First-principles data

product complex (PC) for the abstraction ReCl₅(g) + SiCl₃(g) → ReCl₄(g) + SiCl₄(g), 2S + 1 = 4
functional: ωB97M-V//ωB97X-D3(BJ) (ωB97X-V for some structures)
remark: not checked against measurements; strong spin-orbit coupling is left out
enthalpy at 298 K relative to the separated reactants: -250.0 kJ/mol

exit-channel complex of the gas-phase WH₂Br₃ + AlH₃ → WH₃Br₂ + AlH₂Br ligand exchange, 2S+1 = 2
functional: PBE0-D3(BJ)//ωB97X-D3(BJ)
remark: not checked against measurements; strong spin-orbit coupling is left out
enthalpy at 298 K relative to the separated reactants: -188.6 kJ/mol

reactant complex of the gas-phase ligand exchange ScCp3 + AlCl3 → ScCp2Cl + AlCpCl2, multiplicity = 1
functional: PW6B95-D3(BJ)//ωB97X-D3(BJ)
remark: not checked against measurements
enthalpy at 298 K relative to the separated reactants: -101.7 kJ/mol

reactant complex of the gas-phase ligand exchange Rh(EtCp)(cod) + AlCl3 → Rh(cod)Cl + Al(EtCp)Cl2, singlet; cod: 1,5-cyclooctadiene
functional: ωB97M-V//ωB97X-D3(BJ)
remark: not checked against measurements
enthalpy at 298 K relative to the separated reactants: -90.1 kJ/mol

reactant complex of the gas-phase ligand exchange Ru(CH2CHCH2)2(cod) + Al(CH3)3 → Ru(CH2CHCH2)(CH3)(cod) + Al(CH2CHCH2)(CH3)2, singlet; cod: 1,5-cyclooctadiene
functional: ωB97M-V//ωB97X-D3(BJ)
remark: not checked against measurements
enthalpy at 298 K relative to the separated reactants: -34.8 kJ/mol

the product complex of the gas-phase ligand exchange ScCp2Cl + GeH4 → ScHCp2 + GeH3Cl, singlet
functional: r2SCAN-D4//ωB97X-D3(BJ)
remark: not checked against measurements
enthalpy at 298 K relative to the separated reactants: 85.3 kJ/mol

product complex of the gas-phase ligand exchange Ti(CH3)2Cp2 + AlCl3 → Ti(CH3)Cp2Cl + Al(CH3)Cl2, multiplicity = 1
functional: PBE0-D3(BJ)//ωB97X-D3(BJ)
remark: not checked against measurements
enthalpy at 298 K relative to the separated reactants: -147.7 kJ/mol

reactant complex (RC) for the ligand-exchange reaction Hf(CH₃)₃F + Al(CH₃)₃ → Hf(CH₃)₄ + Al(CH₃)₂F in the gas phase, multiplicity = 1
functional: PW6B95-D3(BJ)//ωB97X-D3(BJ)
remark: not checked against measurements
enthalpy at 298 K relative to the separated reactants: -78.6 kJ/mol

the product complex of the gas-phase abstraction WOF4 + SiCl3 → WOF3 + SiCl3F, doublet
functional: r2SCAN-D4//ωB97X-D3(BJ)
remark: not checked against measurements; strong spin-orbit coupling is left out
enthalpy at 298 K relative to the separated reactants: -95.7 kJ/mol

product complex of the gas-phase protolysis Hf(N(CH3)2)3Cp + HCOOH → Hf(N(CH3)2)3(HCOO) + CpH, multiplicity = 1
functional: ωB97M-V//ωB97X-D3(BJ)
remark: not checked against measurements
enthalpy at 298 K relative to the separated reactants: -60.6 kJ/mol

intermediate of the gas-phase ligand exchange Rh(hfac)(CO)2 + Si2H6 → RhH(CO)2 + CF3C(O)CHC(CF3)OSiH2SiH3, singlet, whose only reacting bonds are the old Rh-O and the new Rh-H; hfac: hexafluoroacetylacetonate
functional: ωB97M-V//ωB97X-D3(BJ)
remark: not checked against measurements
enthalpy at 298 K relative to the separated reactants: -16.6 kJ/mol

reactant complex (RC) for the ligand-exchange reaction ScCl₃ + SiF₄ → ScCl₂F + SiClF₃ in the gas phase, multiplicity = 1
functional: PW6B95-D3(BJ)//ωB97X-D3(BJ)
remark: not checked against measurements
enthalpy at 298 K relative to the separated reactants: -47.9 kJ/mol

product complex (PC) for the abstraction RuH₂(PF₃)₄(g) + NH₂(g) → RuH(PF₃)₄(g) + NH₃(g), 2S+1 = 2
functional: r2SCAN-D4//ωB97X-D3(BJ)
remark: not checked against measurements
enthalpy at 298 K relative to the separated reactants: -142.7 kJ/mol

pre-reaction complex for the gas-phase abstraction reaction CoH(PF₃)₄ + CH₃ → Co(PF₃)₄ + CH₄, 2S+1 = 2
functional: PW6B95-D3(BJ)//ωB97X-D3(BJ)
remark: not checked against measurements
enthalpy at 298 K relative to the separated reactants: -9.1 kJ/mol

the reactant complex of the gas-phase oxidative addition Ru(Me-amd)2(CO) + CH3CH2I → Ru(Me-amd)2(C2H5)I(CO), singlet; Me-amd: N,N'-dimethylacetamidinate
functional: PBE0-D3(BJ)//ωB97X-D3(BJ)
remark: not checked against measurements
enthalpy at 298 K relative to the separated reactants: -66.7 kJ/mol

reactant complex of the gas-phase abstraction NbH3Cp2 + CH3 → NbH2Cp2 + CH4, 2S+1 = 2
functional: ωB97M-V//ωB97X-D3(BJ)
remark: not checked against measurements
enthalpy at 298 K relative to the separated reactants: -5.9 kJ/mol

reactant complex of the gas-phase ligand exchange PtH(MeCp)(CH3)2 + BH3 → PtH2(MeCp)(CH3) + BH2CH3, multiplicity = 1
functional: r2SCAN-D4//ωB97X-D3(BJ)
remark: not checked against measurements
enthalpy at 298 K relative to the separated reactants: -56.8 kJ/mol

reactant complex of the gas-phase reaction Mo(cyclo[CH2CHCHCHCHCHCH])(CO)2 + Si(CH3)(OSiH3)3 → Mo(cyclo[CH2CHCHCHCHCHCH])(Si(OSiH3)3)(CH3)(CO)2, singlet; second reactant: a molecular model of a methyl; surface modeled: a low-k organosilicate
functional: r2SCAN-D4//ωB97X-D3(BJ)
remark: not checked against measurements
enthalpy at 298 K relative to the separated reactants: -122.5 kJ/mol

reactant complex of the gas-phase insertion Mo((CH3)3CN)2Cl2 + SiCl2 → Mo((CH3)3CN)2(SiCl3)Cl, multiplicity = 1
functional: PBE0-D3(BJ)//ωB97X-D3(BJ)
remark: not checked against measurements
enthalpy at 298 K relative to the separated reactants: -50.2 kJ/mol

pre-reaction complex of the gas-phase protolysis Ta(CH₃)₃Cl₂ + HI → Ta(CH₃)₂Cl₂I + CH₄, multiplicity = 1
functional: r2SCAN-D4//ωB97X-D3(BJ)
remark: not checked against measurements
enthalpy at 298 K relative to the separated reactants: -6.5 kJ/mol

product complex of the gas-phase protolysis Rh(CH2CHCHCH2)Cp + CH3CH2OH → Rh(CH2CHCHCH2)(CH3CH2O) + CpH, multiplicity = 1
functional: PBE0-D3(BJ)//ωB97X-D3(BJ)
remark: not checked against measurements
enthalpy at 298 K relative to the separated reactants: 93.8 kJ/mol

reactant complex of the gas-phase oxidative addition Ru(tmm)(CO)2 + Cl2 → Ru(tmm)Cl2(CO)2, singlet; tmm: trimethylenemethane
functional: PBE0-D3(BJ)//ωB97X-D3(BJ)
remark: not checked against measurements
enthalpy at 298 K relative to the separated reactants: -74.3 kJ/mol

the reactant complex of the gas-phase reaction Ru(acac)2(CO)2 + C6H5OH → Ru(OC6H5)(acac)(CO)2 + Hacac, singlet; second reactant: a molecular model of a phenolic hydroxyl; surface modeled: an oxidised carbon mask, or a resist; Hacac: acetylacetone (enol), acac: acetylacetonate
functional: r2SCAN-D4//ωB97X-D3(BJ)
remark: not checked against measurements
enthalpy at 298 K relative to the separated reactants: -46.1 kJ/mol

reactant complex (RC) for the ligand-exchange reaction IrCl₃ + Al(C₂H₅)₃ → Ir(C₂H₅)Cl₂ + Al(C₂H₅)₂Cl in the gas phase, triplet state
functional: r2SCAN-D4//ωB97X-D3(BJ)
remark: not checked against measurements; strong spin-orbit coupling is left out
enthalpy at 298 K relative to the separated reactants: -102.3 kJ/mol